Calculated properties

The reaction O-Hf(C5H5)(OH)2* + H2O → O-Hf(OH)3* + CpH (co-reactant's ligand exchange; following O-H* + HfCp(NMe2)3 → O-Hf(C5H5)(NMe2)2* + HNMe2 and then O-Hf(C5H5)(NMe2)2* + H2O → O-Hf(C5H5)(NMe2)(OH)* + HNMe2 and then O-Hf(C5H5)(NMe2)(OH)* + H2O → O-Hf(C5H5)(OH)2* + HNMe2; the grafted Hf is bonded to one O of the surface) on α-cristobalite SiO2(101) with 4.9 Q3 silanols (single Si-OH) per nm² (cell cross-section 1.63 nm² parallel to the surface) was studied in r2SCAN+rVV10 (remark: this method missed its lab check on barriers; a higher saddle may lie on the way), where its activation energy with respect to the adsorbed reactant equals 1.25 eV, its TS energy vs. separated reactants equals 0.50 eV and its barrier for the back reaction of the adsorbed products equals 0.59 eV.
Within r2SCAN+rVV10, the reaction PH2* → PH* + H* (decomposition of an adsorbed fragment; the group's H moves to a surface Si atom that is two bonds from its site, and its P atom bonds to a surface Si atom that is two bonds from its site) at the two atoms of one dimer (Si-PH2 and Si-H) on otherwise clean Si(001)-2×1 (2.36 nm² cell) (remark: this method missed its lab check on barriers; a bare dimer is flat rather than buckled in some state; a spin crossing wasn't calculated) is found to have an activation energy of 0.95 eV.
Within HSE06-D3(BJ)//r2SCAN+rVV10, the reaction O-Hf(MeCp)2(OMe)* + H2O → O-Hf(MeCp)2(OH)* + MeOH (co-reactant's ligand exchange; following O-H* + Hf(MeCp)2Me(OMe) → O-Hf(MeCp)2(OMe)* + CH4; the grafted Hf is bonded to one O of the surface) on hydroxylated monoclinic HfO2(-111), with 2.3 terminal OH and 2.3 bridging OH per nm² (1.31 nm² cell) (remark: r2SCAN+rVV10 missed its lab check on barriers; a higher saddle may lie on the way; the barrier may be largely the molecule's release from another site) is found to have an activation energy with respect to the adsorbed reactant of 1.63 eV, a TS energy vs. separated reactants of 0.46 eV and a barrier for the back reaction of the adsorbed products of 1.04 eV.
Within rev-vdW-DF2//r2SCAN+rVV10, the reaction O-H* + Hf(OMe)4 → O-Hf(OMe)3* + MeOH (first ligand exchange) on hydroxylated α-Al2O3(0001), with 15.3 bridging OH per nm² (1.37 nm² cell) (remark: r2SCAN+rVV10 missed its lab check on barriers) is found to have an activation energy with respect to the adsorbed reactant of 0.31 eV, a TS energy vs. separated reactants of -1.40 eV, a barrier for the back reaction of the adsorbed products of 0.61 eV and an overall reaction barrier, maximum energy rise from any state to a subsequent state, including product desorption of 0.67 eV.
The reaction PH3(g) → PH2* + H* (dissociative adsorption) at the two atoms of one dimer (bare Si and bare Si) on clean Si(001)-(2×1) with one Ge substituted at the closest like top-layer site that is not bonded to the reaction site (cell cross-section 2.36 nm² parallel to the surface) was studied in RPBE//r2SCAN+rVV10 (remark: r2SCAN+rVV10 missed its lab check on barriers; the adsorbed state is at another site), where its activation energy with respect to the adsorbed reactant equals 0.74 eV.
Within r2SCAN+rVV10, the reaction Ru(chd)(CO)3 → RuC9H8O3(NH2)* (in which the surface's Si-N bond parts, with what it took from the surface in brackets; Ru(chd)(CO)3 = tricarbonyl(1,3-cyclohexadiene)ruthenium) on amorphous Si3N4 with 4.3 NH2 and 4.3 NH per nm² (1.16 nm² cell) (remark: this method missed its lab check on barriers; its edge-sharing tetrahedra may be unusually reactive; one patch of a glass that a learned potential made; the slab has a lower form) is found to have an energy barrier with respect to the adsorbed state of 1.73 eV and an apparent activation energy relative to the separated reactants of 0.93 eV.